{"formula": "wurtzite GaN", "sg": "P63mc", "case": "Ge on Ga's site next to interstitial F, charge +1, spin 1/2, about C1 symmetry, nucleus: Ga with 4 N at 1.95 to 1.97 Å, 2.65 Å from the atom with the most spin", "xc": "r2SCAN on HSE06 geometries", "remark": "this charge is never the stable one", "quadrupole coupling eQVzz/h of ⁶⁹Ga [MHz]": -3.11, "net spin on the atom (in its Voronoi cell) [electrons]": -0.002}
{"formula": "beta-Ga2O3", "sg": "C2/m", "case": "F_O–Ti_Ga center, charge +1, spin 1/2, on the O site with 3 Ga at a mean 1.91 Å and the Ga site with 6 O at a mean 2.00 Å, about C1 symmetry, nucleus: Ga with 5 O at 1.91 to 2.00 Å, 3.25 Å from the atom with the most spin", "xc": "HSE06", "quadrupole coupling eQVzz/h of ⁶⁹Ga [MHz]": 29.3, "field-gradient asymmetry η": 0.06, "net spin on the atom (in its Voronoi cell) [electrons]": 0.002, "net s spin on the atom (in its PAW sphere) [electrons]": 0.002, "net p spin on the atom (in its PAW sphere) [electrons]": 0.001}